Computed values

In5GaN6 [Cm]
functional: DFT-PBE
enthalpy of formation: 0.05 eV/atom

YScInN3 [I4mm]
functional: DFT-PBEsol
density: 6.311 g/cm^3
avg. NN distance rNN: 2.251 Å
lattice parameter a: 3.304 Å
c-axis lattice parameter: 14.01 Å
average distance from the In site to its 6 nearest neighbors: 2.357 Å

Zr3Mn3Bi2 [R32]
functional: DFT (r2SCAN)
N(E) within ~0.2 eV of EF: 0.824 states/eV per atom
spin polarisation of the electronic states near the Fermi level: 2.80 %
maximum spin magnetic moment on a single atom: 3.562 μB

Hf3NbSe8, atomically thin sheet
functional: PW91
E_vac − EF: 5.14 eV